When trigonal F₆NaNiTi (No. 150) is calculated with PBE+U, the magnetic moment is 0.11 μ_B/atom. When orthorhombic FePd₂Pt (No. 47) ([010] axis strained uniaxially by +1.6%) is calculated with PBE, the magnetic moment is 0.99 μ_B/atom.